Relaxed structures from a DFT study of interstitial H near the interface of SiO2 on relaxed Si0.5Ge0.5(001)

They can include metastable forms and reference structures, such as a clean host or a free molecule. Learned potentials proposed many of the starting structures, and made any amorphous part.

A periodic cell (Ge94H9O144Si178, charge +1), relaxed in HSE06:
425
Lattice="11.1006 11.1006 0 -11.1006 11.1006 0 0.0499 0.6202 30.3851" pbc="T T T"
O -0.682 16.665 0.12
O -0.519 5.638 0.167
H 2.797 8.395 0.24
O -0.144 0.37 0.337
O -0.132 11.457 0.332
O -5.721 9.185 0.416
O 5.38 9.195 0.42
O -7.553 10.96 0.458
O 3.554 10.966 0.461
Ge -4.459 12.258 0.517
Ge 6.658 12.272 0.525
Ge 1.676 18.421 0.478
Si 4.739 4.785 0.722
Si -4.481 6.305 0.74
Si 4.688 15.894 0.718
Si 0.97 1.476 0.788
Si -1.196 10.319 0.808
Si 9.933 10.279 0.805
Si 0.97 12.582 0.796
Si -4.463 17.416 0.76
Si -1.495 4.522 0.91
Si -1.579 15.567 0.906
Ge 1.825 7.453 0.963
Si -5.249 8.303 1.717
Si 5.872 8.319 1.718
Si -8.387 11.428 1.821
Si 2.724 11.446 1.823
Ge -5.464 14.02 1.931
Ge 5.631 14.037 1.916
Si 2.848 16.853 1.888
Ge 0.105 19.669 1.925
Si 2.925 5.637 2.002
Ge -0.009 8.621 2.038
Si 8.243 11.274 2.049
Ge -0.101 3.049 2.106
Si -2.879 11.287 2.067
Ge -0.119 14.152 2.099
Si -2.888 5.663 2.309
Si -2.888 16.763 2.339
Ge -6.873 7.2 3.23
Ge 4.267 7.22 3.27
Si -4.114 9.737 3.302
Si 6.999 9.751 3.305
Si -9.564 9.9 3.291
Si 1.55 9.931 3.324
Ge -6.981 12.695 3.3
Ge 4.131 12.708 3.302
Si 1.461 15.486 3.309
Si 1.452 4.342 3.375
Ge -1.409 7.162 3.432
Ge -1.361 18.293 3.366
Ge -1.5 1.593 3.455
Ge -1.501 12.7 3.461
Si -4.151 15.271 3.545
Si 6.956 15.271 3.531
Ge -5.56 11.184 4.644
Ge 5.544 11.189 4.642
Ge 0.048 0.135 4.686
Ge -5.574 5.692 4.717
Si -8.244 8.546 4.703
Si 2.855 8.548 4.726
Ge 0.036 11.253 4.711
Si 2.787 14.108 4.718
Ge 0.042 16.823 4.722
Si 2.797 2.973 4.756
Ge 0.042 5.714 4.757
Ge 5.534 5.674 4.758
Si -2.754 8.544 4.811
Si 8.374 8.534 4.78
Si -2.771 2.929 4.927
Si -2.773 14.033 4.938
Ge 1.431 1.548 6.119
Ge -4.118 7.075 6.129
Ge 1.469 7.134 6.118
Si -6.938 9.89 6.117
Si -1.368 9.902 6.142
Si 4.169 9.9 6.123
Si 9.737 9.902 6.128
Ge 1.443 12.678 6.109
Si 4.126 15.454 6.129
Ge -4.096 18.186 6.124
Ge 1.471 18.233 6.097
Si -1.371 4.347 6.174
Si 4.119 4.344 6.155
Ge -4.164 12.56 6.159
Ge 6.939 12.563 6.158
Si -1.361 15.462 6.159
Ge 0.04 2.969 7.528
Si -2.752 5.691 7.536
Si 2.778 5.701 7.534
Ge -5.527 8.53 7.5
Ge 0.036 8.534 7.524
Ge 5.583 8.53 7.496
Si -8.3 11.237 7.511
Si -2.745 11.219 7.539
Si 8.361 11.216 7.531
Si 2.799 11.251 7.506
Ge -5.548 14.056 7.512
Ge 0.039 14.08 7.523
Ge 5.548 14.063 7.5
Si -2.744 16.791 7.534
Si 2.781 16.805 7.516
Ge 0.041 19.632 7.51
Si -4.113 4.308 8.895
Si 1.434 4.332 8.913
Ge -1.398 7.113 8.913
Ge 4.16 7.117 8.889
Si -9.65 9.882 8.911
Si -4.111 9.868 8.902
Si 1.452 9.892 8.91
Si 6.995 9.871 8.9
Ge -6.962 12.657 8.916
Ge -1.386 12.657 8.901
Ge 4.142 12.664 8.912
Ge 9.712 12.651 8.903
Si -4.107 15.411 8.896
Si 1.44 15.439 8.905
Ge -1.393 18.218 8.908
Ge 4.153 18.215 8.888
Ge 0.007 5.671 10.293
Si -2.78 8.52 10.289
Si 2.804 8.515 10.292
Si 8.324 8.52 10.286
Ge -5.507 11.25 10.29
Ge 0.041 11.251 10.304
Ge 5.594 11.252 10.286
Si -8.308 14.084 10.296
Si -2.741 14.061 10.285
Si 2.793 14.088 10.293
Si 8.357 14.059 10.284
Ge -5.531 16.787 10.268
Ge 0.011 16.774 10.288
Ge 5.566 16.788 10.267
Si 2.801 19.611 10.296
Ge 0.041 22.347 10.304
Si -1.413 9.879 11.64
Si -1.412 20.978 11.641
Si -1.402 4.307 11.683
Ge -4.136 7.1 11.678
Ge 1.443 7.069 11.67
Si -6.925 9.88 11.655
Si 4.177 9.883 11.652
Ge -9.649 12.689 11.706
Ge -4.089 12.674 11.698
Ge 1.453 12.693 11.704
Ge 7.011 12.674 11.699
Si -6.947 15.444 11.665
Si -1.398 15.41 11.681
Si 4.153 15.444 11.666
Ge -4.133 18.202 11.676
Ge 1.443 18.167 11.673
Si -2.781 5.666 13.034
Ge -0.029 8.48 12.988
Si -8.245 11.259 13.032
Si 2.856 11.261 13.029
Si -2.778 16.766 13.032
Ge -0.03 19.578 12.99
Ge 0.027 3 13.118
Si 2.781 5.642 13.087
Ge -5.567 8.506 13.082
Ge 5.534 8.506 13.079
Si -2.723 11.237 13.063
Si 8.378 11.236 13.063
Ge -5.5 14.147 13.058
Ge 0.028 14.103 13.118
Ge 5.601 14.147 13.059
Si 2.781 16.742 13.089
Si 1.4 9.882 14.258
Si 1.4 20.98 14.261
Ge -1.39 7.002 14.411
Si -4.071 9.837 14.407
Si 7.03 9.835 14.405
Ge -6.84 12.679 14.427
Ge 4.261 12.678 14.426
Ge -1.388 18.099 14.412
Ge 4.07 7.097 14.471
Ge -1.394 12.674 14.48
Ge 9.706 12.672 14.481
Si -4.157 15.543 14.506
Si 6.943 15.543 14.508
Ge 4.069 18.197 14.474
Si 1.456 4.315 14.562
Si 1.457 15.415 14.564
Si 2.613 8.528 15.727
Si 2.613 19.626 15.733
Si -2.722 8.455 15.766
Ge -5.384 11.234 15.806
Ge 0.095 11.209 15.76
Ge 5.717 11.232 15.803
Si -2.782 14.134 15.809
Si 8.319 14.132 15.809
Si -2.722 19.552 15.763
Ge 0.094 22.306 15.761
Si -8.271 13.966 15.891
Si 2.831 13.965 15.891
Ge 0.047 5.733 15.962
Ge 5.517 5.837 15.956
Ge 0.049 16.832 15.964
Ge 5.517 16.937 15.958
Si -0.914 9.406 16.936
Ge -7.352 10.259 16.861
Ge 3.749 10.258 16.86
Si -0.913 20.499 16.932
Si -9.084 11.95 16.964
Si 2.018 11.951 16.965
Si 0.818 7.753 17.082
Si 0.82 18.85 17.09
Si -3.974 12.662 17.153
Si 7.126 12.658 17.15
Si -6.88 15.36 17.24
Si 4.221 15.358 17.24
Ge -1.277 4.149 17.331
Si -4.147 7.308 17.267
Si 6.955 7.306 17.265
Ge -1.275 15.248 17.33
H -0.288 3.076 17.805
H -0.288 14.172 17.802
O -2.748 12.034 18.075
O 8.351 12.025 18.071
O -3.452 6.191 18.212
O -3.45 17.288 18.209
O -4.724 8.444 18.313
O 6.379 8.44 18.313
H -7.164 9.875 18.323
H 3.938 9.871 18.321
O 3.276 5.071 18.354
Si -5.619 13.731 18.405
Si 5.484 13.728 18.401
O 3.274 16.167 18.355
O -1.317 9.847 18.474
O -1.323 20.934 18.469
O -9.283 11.854 18.622
O 1.82 11.853 18.623
O 1.035 7.661 18.73
O 1.033 18.758 18.74
O -6.791 12.654 18.806
O 4.313 12.653 18.808
Si -2.301 5.45 19.063
Si -2.3 16.548 19.062
Si -2.201 10.997 19.185
Si 8.9 10.987 19.179
O 0.877 5.199 19.514
Si -8.225 12.655 19.55
O 0.873 16.292 19.512
O 2.22 3.01 19.615
Si 2.358 4.588 19.6
O -1.273 6.591 19.607
Si 2.878 12.653 19.552
O 2.223 14.108 19.623
Si 2.356 15.686 19.602
O -1.275 17.687 19.611
Si 0.325 6.689 19.811
Si -4.558 9.089 19.789
Si 6.546 9.082 19.79
O -3.521 10.319 19.833
O 7.582 10.313 19.836
O -4.954 14.205 19.804
O 6.156 14.206 19.795
Si 0.323 17.782 19.82
O -6.005 9.613 20.322
O 5.1 9.609 20.323
O 9.848 11.738 20.274
O -1.263 11.752 20.286
O -3.007 4.761 20.356
O -3.007 15.854 20.352
O -4.045 7.977 20.867
O 7.057 7.968 20.866
Si -4.441 15.298 20.855
Si 6.658 15.299 20.851
O -5.554 16.466 20.926
O 5.54 16.462 20.918
O 2.965 5.01 21.025
O -7.962 12.133 21.039
O 3.143 12.126 21.039
O 2.959 16.116 21.025
O 3.894 7.418 21.109
O 3.895 18.522 21.112
O 0.668 7.145 21.318
O 0.665 18.223 21.331
Si 4.176 5.898 21.571
Si -6.79 8.914 21.562
Si 4.316 8.909 21.562
Si 4.174 16.999 21.571
Si -0.7 11.39 21.765
Si 10.402 11.366 21.754
O -8.088 9.739 22.022
O 3.018 9.732 22.025
O -1.192 9.877 22.005
O -10.204 11.413 22.037
O 0.899 11.4 22.028
O -1.162 20.943 21.983
Si -8.606 11.264 22.225
Si 2.496 11.256 22.222
O -4.282 14.556 22.269
O 6.811 14.552 22.264
Si -4.282 7.97 22.47
Si 6.827 7.967 22.471
O -5.688 8.743 22.76
O 5.417 8.734 22.76
O 9.685 12.313 22.833
O -1.371 12.368 22.848
Si 0.517 6.89 22.899
Si 0.524 17.984 22.917
O -4.304 6.461 23.026
O -4.288 17.562 23.039
O -0.111 5.442 23.232
O 4.16 5.78 23.183
O 4.162 16.875 23.182
O -3.108 8.684 23.268
O 8.001 8.693 23.257
O -0.104 16.544 23.277
Si -1.561 20.192 23.343
Si -1.574 9.096 23.35
O -0.514 7.925 23.555
O -0.507 19.022 23.568
O 1.928 7.046 23.654
O 3.026 11.746 23.67
O -8.065 11.754 23.668
O 1.94 18.149 23.66
Si -4.602 14.142 23.79
Si 6.485 14.136 23.783
O -5.997 13.356 23.921
O 5.086 13.357 23.912
O -1.419 3.448 24.057
Si 9.192 13.041 24.174
Si -1.884 13.07 24.198
O -1.392 14.576 24.163
O -3.491 13.08 24.278
O 7.586 13.067 24.278
Si -1.063 4.945 24.432
Si 3.18 6.319 24.351
Si 3.186 17.411 24.357
Si -3.986 5.906 24.513
Si -1.041 16.084 24.508
Si -3.979 17.014 24.532
O -2.383 5.844 24.643
O -1.516 10.006 24.647
O -1.504 21.119 24.627
Si -7.105 12.511 24.73
Si 3.986 12.508 24.727
O -4.581 15.513 24.672
O 6.511 15.508 24.664
O -2.38 16.965 24.687
O 2.732 5.063 25.244
O 2.737 16.149 25.242
O 3.924 7.395 25.293
O 3.94 18.473 25.305
O -1.316 12.378 25.548
O 9.771 12.38 25.535
O -8.011 13.578 25.525
O 3.081 13.568 25.53
O -4.586 6.953 25.601
O -4.606 18.058 25.609
O -0.287 4.966 25.842
O -6.438 11.514 25.835
O 4.657 11.516 25.834
Si -0.965 10.842 25.864
Si 10.138 10.842 25.859
O -0.253 16.167 25.907
O 0.635 10.641 26.025
O 0.641 21.766 26.008
Si 3.13 3.895 26.269
Si -5.918 7.555 26.321
Si 5.161 7.569 26.317
Si 3.139 14.988 26.271
O -5.853 9.115 26.759
O 5.23 9.126 26.763
O -6.547 15.271 26.977
O 4.571 15.264 26.964
Si -6.617 10.509 27.104
Si 4.481 10.524 27.112
O -1.658 10.294 27.226
O 9.458 10.265 27.213
O -8.206 10.259 27.296
O 2.89 10.289 27.328
Si -0.577 4.928 27.41
Si -9.669 10.892 27.402
Si 1.417 10.899 27.419
O 2.085 3.866 27.477
O 2.112 14.95 27.49
Si -0.519 16.124 27.487
O 4.927 6.691 27.658
O -9.704 12.465 27.707
O 1.324 12.467 27.722
O 4.978 17.773 27.664
O -2.055 5.494 27.775
O -2.021 16.634 27.829
O -0.345 3.444 28.033
O 0.465 5.984 28.088
O -0.323 14.611 28.072
Si 5.126 16.228 28.128
Si -5.978 16.251 28.119
O 0.542 17.139 28.181
Si 1.152 2.838 28.27
Si 1.149 13.957 28.287
O -4.434 15.813 28.289
O 6.662 15.76 28.344
O -6.103 11.121 28.535
O 5.007 11.134 28.539
Si -0.978 9.721 28.565
O 0.599 10.117 28.586
Si -0.959 20.802 28.565
O 0.606 21.251 28.578
O -0.98 8.11 28.695
O -0.916 19.205 28.726
Si -3.146 5.376 28.966
Si -3.148 16.495 28.973
Si 0.042 7.003 29.236
Si 0.142 18.15 29.382
O 4.361 16.093 29.547
O 4.381 5.011 29.555
O -3.648 6.783 29.637
H 1.363 7.67 29.606
O -3.666 17.897 29.65
H -3.674 13.406 29.677
H 7.439 13.423 29.683
O 1.546 2.856 29.828
O -1.779 10.313 29.826
O 9.328 10.326 29.806
O 1.569 13.941 29.839
O -2.412 4.496 30.129
Si -6.052 11.249 30.171
Si 5.063 11.267 30.175
O -2.54 15.547 30.156
H 2.761 20.036 30.341

A periodic cell (Ge94H9O144Si178, net moment 1 μB), relaxed in HSE06:
425
Lattice="11.1006 11.1006 0 -11.1006 11.1006 0 0.0499 0.6202 30.3851" pbc="T T T"
O -0.502 5.633 0.086
O -0.701 16.68 0.12
O -0.137 0.376 0.347
O -0.152 11.461 0.319
O -5.719 9.187 0.413
O 5.384 9.199 0.436
O -7.553 10.962 0.461
O 3.55 10.98 0.459
Ge -4.459 12.268 0.529
Ge 6.655 12.267 0.526
Ge 1.669 18.422 0.483
Si 4.72 4.797 0.736
Si -4.48 6.297 0.727
Si 4.675 15.896 0.724
Si 0.973 1.488 0.801
Si -1.203 10.303 0.793
Si 9.934 10.288 0.807
Si 0.96 12.568 0.796
Si -4.475 17.418 0.768
Si -1.462 4.553 0.859
Si -1.585 15.573 0.912
Ge 2.102 7.73 1.154
Si -5.241 8.302 1.709
Si 5.861 8.315 1.736
Si -8.382 11.436 1.826
Si 2.708 11.422 1.829
Ge -5.462 14.036 1.937
Ge 5.624 14.034 1.914
Si 2.843 16.857 1.899
Ge 0.101 19.674 1.929
Si 2.927 5.689 1.99
Ge 0.007 8.611 1.98
Ge -0.094 3.08 2.097
Si -2.871 11.286 2.062
Si 8.243 11.278 2.054
Ge -0.122 14.15 2.097
Si -2.865 5.666 2.283
Si -2.896 16.764 2.345
Ge -6.868 7.207 3.228
Ge 4.288 7.187 3.299
Si -4.106 9.739 3.297
Si 7.001 9.75 3.309
Si -9.561 9.907 3.292
Si 1.536 9.897 3.302
Ge -6.974 12.704 3.303
Ge 4.119 12.701 3.296
Si 1.458 15.483 3.311
Ge -1.492 1.611 3.442
Si 1.472 4.37 3.357
Ge -1.394 7.179 3.4
Ge -1.365 18.294 3.368
Ge -1.49 12.69 3.469
Si 6.969 15.277 3.507
Si -4.143 15.269 3.564
Ge -5.554 11.186 4.64
Ge 5.539 11.188 4.641
Ge 0.052 0.151 4.681
Si 2.804 2.994 4.748
Ge -5.56 5.695 4.706
Ge 0.047 5.727 4.74
Si 2.859 8.537 4.711
Si -8.24 8.551 4.703
Ge 0.061 11.25 4.711
Si 2.79 14.107 4.72
Ge 0.042 16.824 4.723
Ge 5.572 5.678 4.791
Si -2.737 8.547 4.799
Si 8.379 8.537 4.788
Si -2.77 2.937 4.919
Si -2.76 14.026 4.938
Ge 1.442 1.563 6.112
Ge -4.106 7.083 6.118
Ge 1.476 7.138 6.115
Si -6.933 9.896 6.116
Si -1.361 9.913 6.137
Si 4.162 9.893 6.118
Si 9.744 9.911 6.124
Ge 6.941 12.567 6.148
Ge 1.441 12.684 6.115
Si 4.135 15.459 6.12
Ge -4.069 18.185 6.149
Ge 1.475 18.235 6.094
Si 4.136 4.347 6.161
Si -1.365 4.358 6.16
Ge -4.157 12.56 6.16
Si -1.357 15.461 6.165
Ge 0.042 2.977 7.519
Si -2.747 5.695 7.53
Si 2.782 5.701 7.53
Ge -5.52 8.531 7.493
Ge 0.038 8.537 7.518
Ge 5.587 8.533 7.493
Si -8.296 11.244 7.508
Si -2.74 11.217 7.539
Si 8.362 11.221 7.526
Si 2.803 11.253 7.503
Ge -5.543 14.054 7.516
Ge 0.048 14.087 7.53
Ge 5.552 14.066 7.495
Si 2.788 16.807 7.512
Ge 0.047 19.637 7.508
Si -2.725 16.794 7.552
Si -4.108 4.312 8.89
Si 1.437 4.334 8.91
Ge -1.395 7.117 8.908
Ge 4.163 7.119 8.884
Si -9.644 9.887 8.908
Si -4.107 9.869 8.902
Si 1.454 9.893 8.906
Si 6.998 9.874 8.897
Ge -6.956 12.657 8.919
Ge -1.382 12.659 8.899
Ge 4.146 12.666 8.909
Ge 9.716 12.657 8.896
Si -4.101 15.411 8.898
Si 1.448 15.445 8.909
Ge -1.376 18.222 8.918
Ge 4.159 18.219 8.883
Ge 0.009 5.673 10.289
Si -2.777 8.52 10.288
Si 2.806 8.516 10.288
Si 8.329 8.523 10.285
Ge -5.505 11.248 10.293
Ge 0.043 11.252 10.302
Ge 5.598 11.255 10.284
Si -8.305 14.084 10.295
Si -2.736 14.06 10.286
Si 2.8 14.089 10.292
Si 8.361 14.063 10.28
Ge -5.53 16.789 10.265
Ge 0.025 16.779 10.297
Ge 5.57 16.79 10.264
Si 2.807 19.614 10.294
Ge 0.043 22.351 10.299
Si -1.411 9.88 11.639
Si 4.179 9.885 11.649
Si -1.409 20.981 11.64
Si -1.4 4.31 11.681
Ge -4.134 7.101 11.677
Ge 1.445 7.07 11.667
Si -6.922 9.88 11.658
Ge -9.648 12.69 11.705
Ge -4.086 12.674 11.699
Ge 1.455 12.694 11.702
Ge 7.015 12.676 11.696
Si -6.946 15.445 11.664
Si -1.393 15.411 11.68
Si 4.158 15.446 11.666
Ge -4.13 18.203 11.673
Ge 1.452 18.172 11.679
Si -2.779 5.667 13.034
Ge -0.028 8.48 12.987
Si -8.245 11.259 13.033
Si 2.857 11.261 13.028
Si -2.776 16.766 13.03
Ge -0.026 19.581 12.99
Ge 0.028 3.001 13.117
Si 2.781 5.643 13.087
Ge -5.565 8.505 13.084
Ge 5.536 8.506 13.075
Si -2.721 11.236 13.064
Si 8.38 11.238 13.062
Ge -5.499 14.148 13.057
Ge 0.031 14.103 13.117
Ge 5.604 14.148 13.058
Si 2.787 16.743 13.093
Si 1.401 9.882 14.258
Si 1.401 20.981 14.264
Ge -1.389 7.003 14.412
Si -4.07 9.837 14.409
Si 7.031 9.835 14.402
Ge -6.84 12.681 14.426
Ge 4.262 12.679 14.423
Ge -1.386 18.098 14.409
Ge 4.07 7.098 14.469
Ge -1.392 12.674 14.48
Ge 9.708 12.673 14.482
Si -4.156 15.544 14.504
Si 6.945 15.543 14.508
Ge 4.073 18.197 14.478
Si 1.455 4.316 14.563
Si 1.459 15.415 14.564
Si 2.613 8.527 15.729
Si 2.614 19.626 15.736
Si -2.722 8.454 15.768
Ge -5.385 11.235 15.805
Ge 0.096 11.208 15.761
Ge 5.716 11.23 15.8
Si -2.782 14.133 15.809
Si 8.319 14.132 15.812
Si -2.723 19.548 15.758
Ge 0.094 22.307 15.764
Si -8.272 13.966 15.891
Si 2.832 13.964 15.891
Ge 0.045 5.732 15.965
Ge 5.517 5.837 15.955
Ge 0.05 16.831 15.964
Ge 5.519 16.935 15.961
Si -0.915 9.405 16.937
Ge -7.352 10.26 16.863
Ge 3.75 10.258 16.86
Si -0.915 20.494 16.926
Si 2.019 11.95 16.966
Si -9.085 11.951 16.966
Si 0.817 7.753 17.085
Si 7.124 12.655 17.148
Si 0.82 18.848 17.092
Si -3.978 12.663 17.153
Si -6.881 15.361 17.238
Si 4.221 15.356 17.24
Ge -1.281 4.15 17.336
Si -4.147 7.306 17.27
Si 6.954 7.304 17.266
Ge -1.276 15.248 17.33
H -0.292 3.077 17.812
H -0.29 14.172 17.805
O -2.754 12.031 18.078
O 8.351 12.02 18.067
O -3.453 6.193 18.22
O -3.452 17.286 18.21
O -4.73 8.442 18.314
O 6.379 8.438 18.317
H -7.165 9.878 18.325
H 3.939 9.873 18.322
O 3.275 5.074 18.353
Si -5.621 13.732 18.405
Si 5.483 13.726 18.4
O 3.273 16.166 18.355
O -1.321 9.845 18.476
O -1.335 20.919 18.463
O -9.283 11.854 18.625
O 1.82 11.853 18.624
O 1.031 7.662 18.735
O 1.029 18.759 18.744
O -6.791 12.655 18.812
O 4.312 12.653 18.817
Si -2.305 5.45 19.072
Si -2.301 16.546 19.062
Si -2.206 10.993 19.186
Si 8.898 10.978 19.172
O 0.877 5.2 19.518
O 0.87 16.293 19.508
O 2.219 3.012 19.615
Si 2.358 4.591 19.601
O -1.275 6.588 19.616
Si -8.226 12.657 19.552
Si 2.876 12.653 19.555
O 2.22 14.108 19.623
Si 2.352 15.687 19.6
O -1.278 17.687 19.613
Si 0.323 6.69 19.817
Si -4.564 9.085 19.791
Si 6.544 9.082 19.793
O -3.525 10.314 19.835
O 7.578 10.314 19.836
O -4.958 14.211 19.803
O 6.162 14.207 19.79
Si 0.32 17.782 19.822
O -6.011 9.611 20.324
O 5.097 9.608 20.324
O 9.858 11.719 20.26
O -1.269 11.751 20.285
O -3.014 4.764 20.367
O -3.008 15.854 20.354
O -4.055 7.971 20.867
O 7.057 7.974 20.874
Si -4.443 15.301 20.857
Si 6.65 15.297 20.854
O -5.552 16.472 20.929
O 5.528 16.458 20.915
O 2.968 5.011 21.024
O -7.968 12.136 21.043
O 3.135 12.129 21.044
O 2.949 16.119 21.024
O 3.894 7.42 21.117
O 3.891 18.522 21.122
O 0.666 7.145 21.323
O 0.659 18.217 21.335
Si 4.176 5.9 21.576
Si -6.794 8.915 21.568
Si 4.314 8.912 21.567
Si 4.166 16.997 21.575
Si 10.401 11.346 21.743
Si -0.709 11.387 21.766
O -8.091 9.742 22.026
O 3.014 9.734 22.024
O -1.202 9.874 22.002
O -10.209 11.417 22.045
O 0.89 11.396 22.027
O -1.144 20.916 21.972
Si -8.609 11.268 22.231
Si 2.487 11.256 22.226
O 6.786 14.546 22.265
O -4.29 14.559 22.27
Si -4.29 7.963 22.471
Si 6.827 7.977 22.479
O -5.69 8.748 22.763
O 5.416 8.744 22.764
O 9.646 12.273 22.809
O -1.38 12.37 22.844
Si 0.515 6.888 22.907
Si 0.52 17.978 22.923
O -4.328 6.454 23.026
O -4.288 17.573 23.046
O -0.112 5.439 23.232
O 4.159 5.776 23.187
O 4.15 16.864 23.185
O -3.107 8.664 23.265
O 8.001 8.71 23.262
O -0.102 16.537 23.287
Si -1.555 20.191 23.344
Si -1.578 9.093 23.351
O -0.51 7.93 23.559
O -0.515 19.01 23.576
O 1.928 7.041 23.654
O 3.013 11.742 23.674
O -8.067 11.758 23.672
O 1.939 18.153 23.661
Si -4.609 14.147 23.793
Si 6.466 14.129 23.786
O -1.489 3.444 23.933
O -6.004 13.362 23.925
O 5.062 13.362 23.919
Si 9.162 13.032 24.135
Si -1.892 13.07 24.198
O -1.401 14.577 24.158
O 7.557 13.043 24.27
O -3.499 13.081 24.275
Si -1.092 4.91 24.397
Si 3.176 6.311 24.357
Si 3.179 17.408 24.362
Si -3.992 5.9 24.512
Si -1.046 16.081 24.516
Si -3.983 17.02 24.539
O -2.388 5.842 24.617
O -1.534 10.017 24.636
O -1.481 21.128 24.62
Si -7.107 12.513 24.739
Si 3.966 12.507 24.737
O -4.585 15.518 24.672
O 6.508 15.5 24.667
O -2.383 16.967 24.69
O 2.723 5.053 25.242
O 2.718 16.15 25.244
O 3.921 7.386 25.296
O 3.941 18.466 25.306
O -1.324 12.381 25.545
O 9.772 12.403 25.499
O -8.013 13.575 25.537
O 3.056 13.569 25.53
O -4.587 6.947 25.601
O -4.61 18.065 25.614
O -0.348 4.818 25.812
Si 10.148 10.869 25.848
O -6.434 11.51 25.834
O 4.639 11.518 25.844
Si -0.983 10.841 25.865
O -0.263 16.159 25.916
O 0.616 10.636 26.018
O 0.65 21.803 26.003
Si 3.119 3.895 26.282
Si -5.918 7.548 26.327
Si 5.153 7.568 26.326
Si 3.111 14.986 26.276
O -5.853 9.109 26.76
O 5.211 9.127 26.762
O -6.555 15.276 26.982
O 4.54 15.262 26.973
Si -6.613 10.506 27.107
Si 4.459 10.523 27.122
O -1.69 10.297 27.216
O 9.469 10.294 27.204
O -8.203 10.253 27.286
O 2.867 10.293 27.33
Si -0.641 4.868 27.385
Si -9.659 10.903 27.402
Si 1.387 10.89 27.422
O 2.073 3.87 27.484
O 2.078 14.948 27.487
Si -0.531 16.123 27.498
O -2.14 5.397 27.714
O 4.926 6.69 27.665
O -9.675 12.47 27.724
O 1.298 12.463 27.714
O 4.975 17.764 27.665
O -2.031 16.641 27.834
O -0.361 3.404 28.047
O 0.375 5.963 27.989
O -0.345 14.61 28.085
Si 5.093 16.219 28.146
Si -5.984 16.25 28.131
O 0.53 17.142 28.186
Si 1.149 2.841 28.286
Si 1.127 13.947 28.292
O -4.437 15.814 28.287
O 6.61 15.718 28.393
O -6.105 11.121 28.536
O 4.995 11.126 28.545
O -1.036 8.087 28.643
Si -1.016 9.692 28.552
O 0.558 10.115 28.575
Si -0.956 20.817 28.557
O 0.612 21.255 28.568
O -0.917 19.219 28.714
Si -3.173 5.342 28.959
Si -3.157 16.497 28.981
Si 0.084 7.025 29.155
H 1.354 7.684 29.426
Si 0.131 18.159 29.383
O 4.383 5.004 29.565
O -3.67 6.76 29.614
O 4.308 16.112 29.555
H -3.681 13.409 29.681
H 7.444 13.414 29.687
O -3.673 17.898 29.657
O 1.554 2.861 29.839
O -1.805 10.306 29.814
O 9.336 10.342 29.8
O 1.562 13.931 29.838
O -2.411 4.49 30.122
Si -6.049 11.256 30.176
Si 5.055 11.263 30.184
O -2.543 15.549 30.16
H 2.791 8.91 30.264
H 2.755 20.035 30.343
